First-principles data

interface between Cu(111) and Si3N4(0001) (α-silicon nitride structure); r²SCAN+rVV10 (remark: this method failed its lab check); work of separation: 1.82 J/m²; work of adhesion (at most twice the metal's surface energy): 1.82 J/m²; contact angle: 91 degrees
F-43m CdSe(110) on Pnma MgB4(101); r²SCAN+rVV10; work of separation: 1.50 J/m²; shortest distance across: 2.07 Å; interface dipole: 1.35 eV
MgSiAs2(001) [I-42d]/InGaAs2(001) [P-4m2] [zincblende (100)] heterointerface, coincidence cell 2; r²SCAN+rVV10 with HSE06 band edges (remark: not checked against measurements); valence offset (film less substrate): -0.48 eV; conduction offset (film less substrate): 0.72 eV
WSi2(110) [I4/mmm]/Pd13Te3(111) [Fd-3m] interface; r²SCAN+rVV10; work of separation: 3.58 J/m²; shortest distance across: 2.33 Å; contact potential: -0.37 eV
BeTe(110) [F-43m]/Bi2O2Te(103) [I4/mmm] interface; r²SCAN+rVV10; work of separation: 0.87 J/m²; shortest distance across: 1.49 Å; interface dipole: 0.88 eV
HfO2(110) [Pca21]/AlGaAs2(100) [P-4m2] [zincblende (110)] interface; r²SCAN+rVV10; work of separation: 1.24 J/m²; shortest distance across: 1.74 Å; interface dipole: -1.60 eV
Nb2Se3/SiGe(110); r²SCAN with HSE06 band edges (remark: this method failed its lab check); electron barrier: 0.51 eV; hole barrier: 0.52 eV
film of crystalline MoTaC2 on amorphous HfSiO4, with 4.5 O/nm² at the interface; r²SCAN (remark: a learned potential made the glass; this method failed its lab check); effective work function: 4.411 eV
YN(100) [Fm-3m]/KZnF3(100) [Pm-3m] heterointerface; r²SCAN+rVV10 with HSE06 band edges; valence offset (film less substrate): 3.24 eV; conduction offset (film less substrate): -2.08 eV
LaRh2/H-terminated diamond(001); r²SCAN with HSE06 band edges (remark: this method failed its lab check); electron barrier: 3.15 eV; hole barrier: 2.14 eV
Zr(0001) on VB(101) (CrB structure); r²SCAN+rVV10; work of separation: 4.41 J/m²; work of adhesion (at most twice the metal's surface energy): 3.90 J/m²; contact angle: 0 degrees; spacing: 1.83 Å
interface between TiN(001) and BeO(11−20) (wurtzite structure); r²SCAN+rVV10 (remark: this method failed a lab check: a work of adhesion's change between two substrates); work of separation: 0.47 J/m²; work of adhesion (at most twice the metal's surface energy): 0.47 J/m²; contact angle: 137 degrees